| Formula | Symmetry | System | Method | Remark | Hole mass (harmonic mean over directions) [m_e] |
|---|---|---|---|---|---|
| PbSb2O6-type calcium metaantimonate | P-31m | (0001) plane strained biaxially by -4.5%, remaining dimensions unchanged | DFT (PBEsol) | doubtful | 2.334 |
| CsKSe | F-43m | - | DFT (PBEsol) | doubtful | 2.079 |